r2SCAN+rVV10 predicts that Pa1 Se4 Zr1 in C2/m has a formation energy per atom of -1.53 eV atom⁻¹.